Q: What does PBEsol give for a TaAsO5(100) slab in No. 85 (film thickness 10.0 Å)?
A: The electron affinity is 5.39 eV.

Task: estimate the HSE06 result for a GeSi5(001) slab in No. 13 (d_slab = 12.3 Å, hydrogen termination).
Answer: electron affinity 3.63 eV

Q: What does r²SCAN give for Co2Cu5 in I4/mmm?
A: The cell length a is 2.512 Å, the c is 25.09 Å, the crystal density is 9.142 g/cm^3, the mean nearest-neighbour distance is 2.490 Å and the minimum interatomic distance is 2.435 Å.

Task: estimate the HSE06 result for NiV2S4 in C2/m (remark: doubtful: it includes the strain energy of another functional's geometry).
Answer: formation energy from the elements -0.90 eV/atom

Q: What does r²SCAN give for a CsReCl6(11-20) slab in No. 148 (film thickness 14.0 Å)?
A: The N(E) within ~0.2 eV of EF is 0.471 states/eV per atom, the electron spin polarization in an energy window around EF is 100 % and the maximum local spin moment is 1.420 μ_B.

Task: estimate the PBEsol result for Ta2MoMn in No. 123.
Answer: N(E) within ~0.4 eV of EF 0.634 states/eV per atom

Task: estimate the TASK result for ordered Sn0.2Ge0.4Si0.4 in No. 44.
Answer: calculated largest eigenvalue gap in the neighborhood of the Fermi level 0.452 eV and calculated E_gap (HOMO-LUMO) 0.452 eV

Task: estimate the SCAN+rVV10 result for an In dopant on a Pb site in Pb2TiNbO6 in No. 225 (1 out of 8) (remark: doubtful: it includes the strain energy of another functional's geometry).
Answer: substitutional energy -0.33 eV

Task: estimate the r²SCAN result for Hg substituting for In in Ba3SmInS6 in R-3c (1 in 4) (remark: doubtful: the cell isn't fully relaxed).
Answer: substitutional energy 3.17 eV

Task: estimate the HSE06 result for ordered Cd0.625Zn0.375Se in No. 156.
Answer: calculated largest eigenvalue gap in the neighborhood of the Fermi level 1.635 eV and calculated E_gap (HOMO-LUMO) 1.635 eV

Q: What does r²SCAN give for ordered NbWGe1.5Si2.5 in No. 25?
A: The cell length a is 4.643 Å, the length of lattice vector b is 4.645 Å and the c is 8.110 Å.

Task: estimate the HSE06 result for the (11-20) surface of CdHg3Se2Te2 in R3m (4.5 Å film) (remark: doubtful: it includes the strain energy of another functional's geometry).
Answer: surface formation energy 0.11 J/m2

Task: estimate the HSE06 result for TiSbTe in No. 12 (remark: doubtful: the average over energy may be far from the value at the Fermi level itself, and can even change the other way).
Answer: N(E) within ~0.4 eV of EF 0.172 states/eV per atom

Q: What does MACE-MPA-0 (machine-learned potential) give for silver(II) sulphate (AgSO4) in No. 82 (remark: doubtful: it relaxed to a cell whose proportions differ from the given one's by over 8%)?
A: The C44 is 11.81 GPa, the Poisson's ratio (Hill) is 0.209, the longitudinal wave speed cL in a polycrystal is 2.967 km/s, the speed of sound (shear waves, polycrystal) is 1.799 km/s and the Debye temperature ΘD from the average sound velocity is 236.2 K.

Q: What does AM05 give for an Al dopant on a Zn site (site 2 of 3) in ordered Mg0.375Cd0.25Zn0.375Se in No. 6 (1 out of 6)?
A: The calculated largest eigenvalue gap in the neighborhood of the Fermi level is 1.308 eV and the calculated E_gap (HOMO-LUMO) is 0.000 eV.

Task: estimate the PBEsol result for an Al dopant on a Zn site in CaZnF5 in No. 15 (1 out of 4).
Answer: substitutional energy -7.81 eV

Task: estimate the r2SCAN+D3(BJ) result for neutral Li at an interstitial site in GaAl6As7 in No. 119 (28-site supercell).
Answer: calculated largest eigenvalue gap in the neighborhood of the Fermi level 1.702 eV and calculated E_gap (HOMO-LUMO) 0.000 eV

Task: estimate the rev-vdW-DF2 result for an YAl(001) slab in No. 63 (film thickness 6.6 Å) (remark: doubtful: it includes the strain energy of another functional's geometry).
Answer: surface formation energy 1.26 J/m2

Q: What does BEEF-vdW give for the (11-20) surface of Mo3Ru5 in P-6m2 (6.8 Å film)?
A: The work function φ is 4.43 eV.

Q: What does r²SCAN give for a neutral Nb antisite on the Mn site (site 1 of 4) in Nb3Mn8Ir in No. 156 (36-atom simulation cell, with respect to the elemental phases)?
A: The energy of formation is 0.86 eV.

Task: estimate the r²SCAN result for neutral interstitial Al in ordered Sc0.2Al0.8N in No. 119 (50-site supercell).
Answer: net spin magnetic moment per cell 1 μ_B and maximum local spin moment 0.219 μ_B

Task: estimate the HSE06+D3(BJ) result for a neutral Cu antisite on the Sb site in CaCu2Sb2O4Se2 in No. 139 (44-site supercell).
Answer: N(E) within ~0.4 eV of EF 0.250 states/eV per atom

Task: estimate the r²SCAN result for a Co2PtNi2(001) slab in No. 12 (film thickness 8.1 Å).
Answer: N(E) within ~0.2 eV of EF 0.950 states/eV per atom, electron spin polarization in an energy window around EF -70.23 % and maximum local spin moment 2.126 μ_B

Task: estimate the r²SCAN result for a FeNi4Al(100) slab in No. 12 (film thickness 15.2 Å) (remark: doubtful: it includes the strain energy of another functional's geometry).
Answer: surface formation energy 2.42 J/m2

Task: estimate the PBEsol result for Ca6AuZn5 in No. 12.
Answer: N(E) within ~0.4 eV of EF 0.662 states/eV per atom

Task: estimate the MS1 result for a La2GeS5(100) slab in No. 55 (film thickness 11.6 Å) (remark: doubtful: it includes the strain energy of another functional's geometry).
Answer: surface formation energy 0.42 J/m2

Q: What does MN12-SX give for Y2PbTe4 in No. 2?
A: The calculated largest eigenvalue gap in the neighborhood of the Fermi level is 1.467 eV and the calculated E_gap (HOMO-LUMO) is 1.467 eV.

Q: What does r²SCAN give for FeRu3Ga2 in No. 38?
A: The net magnetic moment μ is 0.62 μB per atom.

Task: estimate the HSE06 result for a V5Ir(010) slab in No. 65 (film thickness 6.2 Å).
Answer: work function φ 4.77 eV

Task: estimate the r2SCAN+rVV10 result for neutral F at an interstitial site in La2H2Cl3I in No. 156 (32-site supercell) (remark: doubtful).
Answer: net spin magnetic moment per cell 1 μ_B and maximum local spin moment 0.271 μ_B

Q: What does LDA give for a Cu2PSe4(101) slab in No. 121 (film thickness 4.8 Å) (remark: doubtful: it includes the strain energy of another functional's geometry)?
A: The surface formation energy is 0.37 J/m2.

Task: estimate the SevenNet-0 (machine-learned potential) result for RbMgAgTe2 in No. 119 (remark: without LO-TO splitting).
Answer: highest Γ-point phonon frequency 197 1/cm